Computed values

PBE0-D3(BJ)//ωB97X-D3(BJ) gives the gas-phase dissociation BCl3(SMe2) → BCl3 + Me2S (remark: not checked against measurements) a D_0 of 0.75 eV.

ωB97M-V//ωB97X-D3(BJ) gives the gas-phase dissociation GaEtCl2 → GaEtCl + Cl (remark: not checked against measurements) a D_0 of 4.36 eV.

ωB97M-V//ωB97X-D3(BJ) predicts that the gas-phase dissociation Te(OH)(OiPr) → Te(OH) + OiPr (remark: not checked against measurements) has a D_0 of 2.40 eV.

r²SCAN-D4//ωB97X-D3(BJ) gives the gas-phase dissociation BH2Me → BH2 + CH3 (remark: not checked against measurements) a D_0 of 4.21 eV.

ωB97M-V//ωB97X-D3(BJ) predicts that the dissociation of gaseous C2F5COF into C2F5 and FCO (parent molecule: pentafluoropropionyl fluoride) (remark: not checked against measurements) has a D_0 of 3.74 eV.

ωB97M-V//ωB97X-D3(BJ) predicts that Fe(OH) → Fe + OH (gas phase) (remark: not checked against measurements; a ground state's spin is unsure) has a D_0 of 3.23 eV.

CCSD(T)//ωB97X-D3(BJ) predicts that the dissociation of GeH2Cl2 into GeH2Cl and Cl in the gas phase (remark: not checked against measurements) has a D_0 of 4.08 eV.

r²SCAN-D4//ωB97X-D3(BJ) predicts that the dissociation of POCl2 into PCl2 and O in the gas phase (remark: not checked against measurements) has a D_0 of 5.01 eV.

ωB97M-V//ωB97X-D3(BJ) gives the gas-phase dissociation SiHBrI → SiBrI + H (remark: not checked against measurements) a D_0 of 1.95 eV.

B2GP-PLYP-D3(BJ)//ωB97X-D3(BJ) predicts that the gas-phase dissociation Ru(MeCp)(NH2) → Ru(MeCp) + NH2 (remark: not checked against measurements) has a D_0 of 4.06 eV.

r²SCAN-D4//ωB97X-D3(BJ) predicts that the gas-phase dissociation SeHPh → SePh + H (remark: not checked against measurements) has a D_0 of 2.99 eV.

ωB97M-V//ωB97X-D3(BJ) gives the dissociation of CuClBr into CuBr and Cl in the gas phase (remark: not checked against measurements; the double hybrid and the other functionals disagree) a D_0 of 2.52 eV.